| formula | case | method | remark | result |
|---|---|---|---|---|
| beta-Si3N4 | B(i) migration, path: the lowest for long-range travel along one line, charge -1 | r²SCAN | a rival form or path lies close; not checked against measurements | ΔV_m (> 0 if the migration barrier rises under compression) 4.6 Å^3; ∂E_m/∂ε_biax in the (001) plane, tensile strain positive -483 meV/%; minimum strain derivative of the migration barrier over orientations, uniaxial stress along [100] (tensile strain positive) -241 meV/%; max. dE_m/dε over orientations (uniaxial stress ∥ [100], tensile ε > 0) -55 meV/% |
| free-standing HfO2 slab (parent phase: polar orthorhombic Pca21, orientation: (101), cation layers: 8) | polar axis c, with 3 H2O taken up on each face and 1 × (H⁺ taken off on the positive face and H⁺ added on the negative face) per 36 Å² cell | PBEsol on r2SCAN+rVV10 geometries | not checked against measurements; some molecules are loosely bound and turn easily; sensitive to the arrangement of H | vacuum level step across the film (positive-polarization side minus negative-polarization side) 0.89 eV |
| monolayer BN on a polar monolayer of CuBiP2Se6 | √7×√7 on 1×1 cells, rotated by 19°, the polar layer strained to fit, as the polar layer's dipole switches from away from BN to toward it | HSE06-D3(BJ) on r2SCAN+rVV10 geometries | not checked against measurements; probably too large, from the D3 term | (E_final − E_initial)/A -1.60 meV/Å² |
| amorphous SiO2 with 4.1 OH per nm² | reaction O-H* + Si(NCO)4 → O-Si(NCO)3* + HNCO, 1.45 nm² cell | r2SCAN+rVV10 | not checked against measurements; one patch of a glass that a learned potential made; the slab has a lower form | reaction energy from the separated reactants to the adsorbed products -1.06 eV; net reaction energy with reactants and products at infinite separation -0.47 eV; energy required to desorb the gaseous product 0.59 eV |
| the reaction cyclo[C(CH2)CCCCHCH]* + O* → cyclo[C(CH)CCCCHCH]* + OH* on Ru(10-15) | - | harmonic transition-state theory on rev-vdW-DF2 | this method missed its lab check on barriers | 200 °C forward rate constant per site at unit coverages, log10(k/s⁻¹) -2.0; 300 °C forward rate constant per site at unit coverages, log10(k/s⁻¹) 0.7; 400 °C forward rate constant per site at unit coverages, log10(k/s⁻¹) 2.6; lg(k_rev/s⁻¹) at 300 °C, site-normalised, unit coverages 4.2 |
| N(CH3)2 transfer from adsorbed Al(N(CH3)2)Cl to the Al/Co-terminated CoAl(110) surface leaving adsorbed AlCl | - | optB88-vdW//rev-vdW-DF2 | the same calculation in rev-vdW-DF2 missed its lab check | reaction barrier measured from the adsorbed reactant 0.63 eV |
| HNMe2 adsorbed on bare amorphous InGaZnO4 | coverage 0.86 per nm², intact | r2SCAN+rVV10 | one small patch, and a learned potential made the glass | deformation energy of the surface 0.29 eV; adsorbate strain energy (distortion/interaction analysis) 0.03 eV; interaction energy (E_int) of the distorted fragments, adsorbate and surface -2.25 eV; E_ads,nl (nonlocal dispersion part of the adsorption energy) -0.26 eV |
| layered hexagonal Al0.75Sc0.25N alloyed with Ga (16.7% of the cation sublattice), flat layers imposed | clamped to the wurtzite phase's (0001) plane at -3% biaxial strain, one quasi-random Al28Sc12Ga8N48 cell | HSE06 on r2SCAN+rVV10 geometries | not checked against measurements | valence-band maximum (VBM) position vs. that of the WZ film, with energies lined up at the anions 1.17 eV; bottom of the conduction band relative to that in the wurtzite film after aligning at the anion sites -0.18 eV |
| B1-phase GaN with Mg occupying 33.3% and Nb occupying 16.7% of cation sites | stress-free, one quasi-random Ga24Mg16Nb8N48 cell | r2SCAN+rVV10 | the same calculation in HSE06 missed its lab check | calculated energy band gap (counting any defect levels) 1.61 eV |
| amorphous InGaZnO_x (In/Ga/Zn molar ratio 4/2/3) | O atom (bonded to 1 In, 1 Ga and 2 Zn at 1.84 to 2.41 Å), defect-free, quenched sample 1 | HSE06 on r2SCAN geometries | such values missed their lab check; a learned potential made the glass; the sign means little, as η is near 1 | ¹⁷O quadrupole coupling C_Q (eQV_zz/h) -3.11 MHz |
| Cp adsorbed on Rh(111) precovered with 7.9 CO per nm² | 1.01 nm² cell | optB88-vdW//rev-vdW-DF2 | the same calculation in rev-vdW-DF2 missed its lab check on clean surfaces | E_form using CH4 gas and H2 gas as references 4.03 eV; weakening of adsorption relative to the clean surface (positive if weaker) 0.33 eV |
| amorphous InGaZnO_x (In/Ga/Zn molar ratio 2/3/1) | O atom (bonded to 1 In and 2 Ga at 1.81 to 2.13 Å), defect-free, quenched sample 1 | r²SCAN | such values missed their lab check; a learned potential made the glass | ¹⁷O quadrupole coupling C_Q (eQV_zz/h) 5.24 MHz; quadrupolar asymmetry parameter η_Q 0.83 |